First-principles data

reaction AlH3(N(CH3)3)* → AlH3* + N(CH3)3* on Al/Sc-terminated Al3Sc(111) precovered with 3.0 (Cp) per nm², 2.03 nm² of surface per periodic cell / optB88-vdW//rev-vdW-DF2 (remark: the same calculation in rev-vdW-DF2 missed its lab check on clean surfaces' barriers; may include a further rebuilding of the surface; no saddle was found on the path) / energy of the proposed path's top relative to the gas-phase reactant -0.72 eV
the reaction Zn(C2H5)Cl* → Zn(C2H5)* + Cl* on Ni(111) / RPBE//rev-vdW-DF2 (remark: no saddle, as the path falls straight to the products; a reactant or product has no intact minimum) / energy of the proposed path's top relative to the gas-phase reactant -0.45 eV